First-principles data

Be1 K2 S4 Si1 (No. 15) by r²SCAN -> compression modulus 35 GPa
Al10 Ca3 Hg1 Te20 Zn2 (No. 1) by r²SCAN -> ΔHf -0.75 eV atom⁻¹
Pd20In4B3 (P-3m1), (0001) surface by r²SCAN -> surface formation energy 1.29 J m⁻²
Ba7 Bi3 (No. 139), (110) surface plane by r2SCAN+rVV10 -> surface formation energy 0.40 J m⁻²